Computed values

compound, symmetry, case, method, ¹⁷O Fermi contact term [MHz], ¹⁷O anisotropic HFCC A_aniso (A∥ = A_iso + 2A_aniso) [MHz], quadrupolar coupling constant χ of oxygen-17 [MHz], spin-up minus spin-down electron count in the atom's Voronoi cell [electrons]
monoclinic hafnium(IV) oxide, P2_1/c, "(Vac_{O} + Ca_{Hf}) complex, charge -1, spin 1/2, on the O site with 3 Hf at a mean 2.08 Å, about C1 symmetry, nucleus: O with 3 Hf at 2.09 to 2.22 Å and 1 Ca at 2.33 Å, 4.52 Å from the atom with the most spin", DD-PBE0 on HSE06 geometries, -6.91, -2.96, 2.08, 0.037